r2SCAN + SOC predicts that BaBO2(OH) in P2_1/c has a magnitude of the valence-band spin splitting of 0.00 meV, a valence-band spin-splitting strength α_v of 0.00 eV Å, a conduction-band spin splitting of 0.00 meV and a spin-splitting parameter α of the conduction band of 0.00 eV Å.
r2SCAN predicts that Ba5(BO3)3Br in C222_1 has an electron DOS mass m_de of 0.60 m₀, a 300 K effective density of conduction-band states N_C of 1.2e+19 cm^-3, an energy separation to the next conduction band of 0.53 eV, a m_h* of 4.6 m₀, a hole DOS effective mass of 4.6 m₀ and an effective DOS N_v (T = 300 K) of 2.5e+20 cm^-3.
r2SCAN+rVV10 shifted to the HSE06 gap gives Ga2Se2S in Imm2 a n_∞ of 2.53, a high-frequency dielectric constant ε_∞ of 6.39, a n(589 nm) of 2.70, a long-wavelength Δn of 0.034, a birefringence Δn at 589 nm of 0.012 and a direct absorption onset at α = 1 μm⁻¹ of 2.69 eV.
HSE06 predicts that Ni2AlO4 in Fd-3m has a magnitude of the largest Ni magnetic moment within atomic spheres of 1.49 Bohr magnetons.
r2SCAN predicts that Cu2C3N3H3I2 in Cmc21 has a modulus of elasticity in shear of 9.9 GPa, an E-modulus of 24.8 GPa, a ν of 0.25, a crystallographic density D_x of 3.69 g cm⁻³, a bulk modulus of 16.7 GPa and an elastic anisotropy index Aᵁ of 0.22.
r2SCAN predicts that Pu2Pt4GaSi3 in P-4m2 has a magnetic moment of 0.00 μB per atom.
r2SCAN gives EuCu5Al7 in Imm2 a ΔE_f of -0.34 eV atom⁻¹.
r2SCAN gives In6Sn in R-3 a lightness in the CIE L*a*b* color space of 94, a CIE 1976 a* coordinate of 0.00, a b* of -1 and a chroma C* of 1.